DFT results

compound & space group & case & theory & result \\
\hline
Ag9InSnSb & P4mm & - & PBE+D3(BJ) & electronic DOS in a window of about ±0.4 eV centered on the Fermi energy 0.310 states/eV per atom \\
LaRh$_3$ & R$\bar{3}$m, rhombohedral & at p = 3 GPa & PBEsol & electronic DOS in a window of about ±0.4 eV centered on the Fermi energy 0.926 states/eV per atom \\
β-Cu$_2$P$_2$O$_7$ & - & at p = 6 GPa & PBE & electronic DOS in a window of about ±0.4 eV centered on the Fermi energy 0.466 states/eV per atom; highest spin moment of any atom 0.000 μ_B \\
TaHfW$_2$N$_4$ & Cm, monoclinic & - & r2SCAN & electronic DOS in a window of about ±0.4 eV centered on the Fermi energy 0.254 states/eV per atom; energy difference ΔE with respect to the Pmm2 arrangement having 44% dissimilar-atom pairs -4.452 meV/atom \\
Ti2PtNiSi2 & Pmn21 & - & PBEsol & electronic DOS in a window of about ±0.4 eV centered on the Fermi energy 0.472 states/eV per atom \\
Ti3P-type Ta$_3$Si & - & uniaxial [001] strain of -0.8% & PBEsol & electronic DOS in a window of about ±0.4 eV centered on the Fermi energy 0.596 states/eV per atom; strain energy 0.880 meV/atom; uniaxial stress σ (positive in tension) -1.966 GPa \\
Ru2P & Pnma & -1% biaxial strain in the (001) plane & PBEsol & electronic DOS in a window of about ±0.4 eV centered on the Fermi energy 0.866 states/eV per atom; strain energy 2.584 meV/atom; half-trace of the in-plane stress tensor (compression negative) -3.558 GPa \\
Ge$_6$Mn$_3$Nb$_3$Y & P6mm & -0.8% isotropic strain within the (0001) plane & r2SCAN & electronic DOS in a window of about ±0.4 eV centered on the Fermi energy 0.466 states/eV per atom; spin polarisation in the vicinity of the Fermi level 3.32 %; highest spin moment of any atom 2.527 μ_B \\